Computed values

## alpha-quartz SiO2 in P3_221, As_Si-V_Si associate, charge 0, spin 1/2, about C1 symmetry, nucleus: Si with 4 O at 1.61 to 1.62 Å, 3.12 Å from the atom with the most spin
r2SCAN on HSE06 geometries results
net spin within the atom's Voronoi cell: 0.000 electrons

## monoclinic HfO2 in P2_1/c, Ti_i, charge +3, spin 1/2, about C1 symmetry, nucleus: Hf with 7 O at 2.02 to 2.27 Å and 1 Ti at 2.69 Å, 2.69 Å from the atom with the most spin
DD-PBE0 on HSE06 geometries results
net spin within the atom's Voronoi cell: 0.036 electrons

## diamond cubic Si in Fd-3m, Nb on Si's site, charge 0, spin 1/2, about D2d symmetry, nucleus: Si with 3 Si at 2.34 to 2.35 Å and 1 Nb at 2.51 Å, 2.51 Å from the atom with the most spin, mean of 4 alike
r2SCAN on HSE06 geometries results
net spin within the atom's Voronoi cell: 0.018 electrons

## HfSiO4 in I4_1/amd, V_O-V_Si associate, charge -3, spin 1/2, about Cs symmetry, nucleus: Hf with 7 O at 2.12 to 2.27 Å, with the most spin
hybrid DFT (HSE06) results
net spin within the atom's Voronoi cell: 0.459 electrons
l = 0 projected spin population in the atom's PAW sphere: 0.009 electrons
p-orbital spin population in the atom's PAW sphere: 0.011 electrons
N_d↑ − N_d↓ in the atom's PAW sphere: 0.248 electrons